First-principles data

Compound; Symmetry; System; Method; Result; expt.
Li13InNb14O28; R3; (0001) surface; r2SCAN; surface energy 0.36 J/m²; -
I2Si; Pnma; -; HISS; "calculated band gap by HISS 2.06 eV; calculated excess of the least direct gap over the band gap by HISS 0.09 eV"; -
NiRh2V5(210); P-4m2; -; r2SCAN; surface energy 2.59 J/m²; -
Ag2F30Hg4Ni3; R-3; -; r2SCAN+rVV10; volume 12.7 Å³ per atom; -
AlLi3Sb2; I-42d; -; r2SCAN; "shear modulus 27 GPa; Young's modulus 65 GPa"; -
Au2Nb4PdPt8(001); Cm; -; r2SCAN; surface energy 1.06 J/m²; -
YAuTe2; Cm; -; HSE06 with spin-orbit coupling; calculated band gap 0.46 eV; -
CsS2Tb(10-12); P63/mmc; -; r2SCAN+rVV10; surface energy 0.63 J/m²; -
As3BGa2; Cc; -; r2SCAN; net moment 0.00 μB per atom; -
LuMoS24Sc22Se24; P1; -; HSEsol; calculated band gap 1.34 eV; -
Ca3O13Sr2V3; P1; -; r2SCAN+U; "density 3.70 g/cm³; energy above competing phases 0 meV/atom"; -
Mg5Sc; P-3m1; hydrogen interstitial defect; r2SCAN; change of the cell's net moment with one H atom added 0.00 μB; -
LaCuGe; P-6m2; -; r2SCAN; net moment 0.00 μB per atom; -
BDyO3; R-3c; -; r2SCAN; "density 6.20 g/cm³; energy above competing phases 44 meV/atom"; BDyO3 (L-BDyO3 (vaterite-type, L-YBO3 structure)): density 6.68 g/cm³
BeCN2; Pbcm; -; r2SCAN; volume 9.6 Å³ per atom; -
LiP3Si2(010); Cmc21; -; r2SCAN; surface energy 0.67 J/m²; -
pyrite-type MgTe2; Pa-3; -; r2SCAN+rVV10; energy of formation -0.71 eV per atom; -
CO2; R-3m; -; DD-RSH-CAM; calculated excess of the least direct gap over the band gap by DD-RSH-CAM 1.02 eV; -
Ga2Ni2Pt7Zn7(331); Cmmm; slab: large; RPBE; "adsorption energy of H by RPBE -0.25 eV; adsorption energy of S by RPBE -1.14 eV; adsorption energy of H less that of S by RPBE 0.90 eV"; -
Na5Mg10In4GaTe20; P21; (101) surface; r2SCAN+rVV10; surface energy 0.39 J/m²; -
LiPt; P-6m2; face: (0 0 1); PBEsol; "mean surface energy of the equilibrium shape 1.49 J/m²; flatness of the equilibrium shape 1.15; elongation of the equilibrium shape 1; sphericity of the equilibrium shape 0.96; formation energy of a 5 nm particle -0.416 eV per atom; share of the equilibrium shape on {001} 16 %"; -
AgBiGa4Ni3Rh2; P4/nmm; -; r2SCAN; energy of formation -0.34 eV per atom; -
HfMgSc2Te6; I41/amd; -; r2SCAN+rVV10; bulk modulus 40 GPa; -
AlB4Re2Ti3; P63/mmc; -; r2SCAN; energy of formation -0.65 eV per atom; -